Simulation summary

MoOI2* → MoI2* + O* on Mo(110) was studied in harmonic transition-state theory on rev-vdW-DF2 (remark: this method missed its lab check on barriers; a bond is so stretched that an adsorbate may be little more than its pieces; the saddle has no imaginary mode on a rigid slab), where its log10 of the reverse reaction rate per site in s⁻¹ at unit coverages and 300 °C equals 6.4.
Within harmonic transition-state theory on optB88-vdW//rev-vdW-DF2, SiH2Cl2* → SiHCl2* + H* on Ru(0001) (remark: the same calculation in rev-vdW-DF2 missed its lab check on barriers; it probably has a faster way to split; no saddle, as the path falls straight to the products; a reactant or product has no intact minimum) is found to have a log10 of the reverse reaction rate per site in s⁻¹ at unit coverages and 300 °C of -8.1.
Within harmonic transition-state theory on r2SCAN+rVV10//rev-vdW-DF2, dissociation of adsorbed SiFCH3 into SiCH3* and F* on Si-terminated t-MoSi2(112) (tetragonal) (remark: the same calculation in rev-vdW-DF2 missed its lab check on barriers; the surface itself rearranges; a lower minimum than the products' lies just after the saddle) is found to have a log10 of the reverse reaction rate per site in s⁻¹ at unit coverages and 300 °C of 2.1.